Computed values

| Crystal | Space group | Method | Result |
|---|---|---|---|
| ordered Ga₀.₂₅Al₀.₇₅P | Cc | r2SCAN | mean distance from Ga to its 4 nearest neighbours 2.369 Å |
| ordered In₀.₅Ga₀.₅Al₂ScO₆ | P1̄ | PBE | mean distance from Ga to its 4 nearest neighbours 1.944 Å |
| Al₃Ga₂ScN₆ | Cm | PBEsol | mean distance from Ga to its 4 nearest neighbours 1.945 Å; mean distance from Sc to its 4 nearest neighbours 2.050 Å |
| InGa2Al3P6 | Cm | PBE | mean distance from Ga to its 4 nearest neighbours 2.382 Å; mean distance from In to its 4 nearest neighbours 2.545 Å |